Calculated properties

formula & space group & case & theory & remark & result \\
\hline
monoclinic ordered Tl2S0.5Se0.5(010) slab & C2/m & film 6.5 angstroms in thickness & vdW-DF2 & - & calculated band-gap energy 0.68 eV \\
tetragonal strontium ruthenium phosphide SrRuP & P4/nmm & neutral P vacancy (V_{P}), 24-atom supercell & optB88-vdW & - & DOS near EF (about ±0.4 eV) 0.688 states/eV per atom \\
Sc3Cu2Zn3 & P-62m & Hg substituting for Zn, 1 in 9 & DFT-r2SCAN & - & substitution energy E_sub -0.17 eV \\
Ca2Pd4ZnGe3 & P-4m2 & In substituting for Pd (site 1 of 3), 1 in 16 & DFT-HSE06 & - & substitution energy E_sub 1.27 eV \\
GdBiO3 & Cm & neutral O vacancy (site 4 of 4), 30-atom cell & DFT-PBEsol & - & net spin magnetisation per cell 42 Bohr magnetons; largest atomic spin magnetic moment 6.847 Bohr magnetons \\
Sc6Zr2Ag & P-62m & - & DFT-PBEsol & - & atomic volume 22.2 Å³/atom \\
orthorhombic Cr7Ge2MnSi2W4 & Fmm2 & - & DFT-PBEsol & - & total magnetic moment per atom 0.23 Bohr magnetons per atom \\
tetragonal iron fluoride FeF3 & I41/amd & Pb substitutional on Fe (Pb_{Fe}), site fraction 1/8 & DFT-PBEsol & doubtful: two programs disagree under PBEsol & substitution energy E_sub 0.89 eV \\